At the DFT (r2SCAN) level, PdPtCo<sub>2</sub>Si<sub>2</sub> [P4mm, No. 99] (+1.5% strain applied along the [110] axis) shows a density of states within about 0.2 eV of the Fermi energy of 0.680 states/eV per atom, an energy difference ΔE with respect to the unstrained lattice of 1.895 meV/atom and an axial stress under uniaxial loading (tensile positive) of 3.364 GPa.
According to DFT (PBEsol), ScSrBaSbO<sub>6</sub> [F-43m, No. 216] has an electron effective mass m* of 0.58 m_0.
According to rVV10, CN<sub>6</sub>O [Pnma, No. 62] (external pressure of 4 GPa) (remark: without LO-TO splitting) has a highest phonon wavenumber at q = 0 (without LO–TO splitting) of 2199 cm-1.
At the DFT (PBEsol) level, CdBe5S4Te2 [P3m1] (remark: doubtful) shows an average high-frequency dielectric constant of 6.393 and a mean long-wavelength refractive index of 2.528.
According to DFT-LDA, Al<sub>3</sub>Ga<sub>2</sub>Sc [P-4m2, No. 115] has a density of states within about 0.2 eV of the Fermi energy of 0.483 states/eV per atom.
At the DFT (PBEsol) level, Ir<sub>2</sub>SrSi<sub>2</sub> [I4/mmm, No. 139] shows a minimum optical phonon frequency ω<sub>min</sub> at the Γ point (imaginary modes negative) of 131.9 cm-1, a ρ<sub>ab</sub> (phonon-limited, 300 K) of 18.34 micro-ohm cm, a c-axis electron-phonon resistivity at 300 K of 10.36 micro-ohm cm, a λ of 0.221 and a conduction-electron mean free path at 300 K of 14.11 nm.
At the Stillinger-Weber (force field) level, Zn<sub>2</sub>Hg<sub>3</sub>CdSe<sub>6</sub> [P3m1, No. 156] shows a B<sub>0</sub> of 57 GPa.
At the DFT (r2SCAN) level, Na<sub>2</sub>POF<sub>5</sub> [Imm2, No. 44] shows a calculated bandgap energy of 5.46 eV.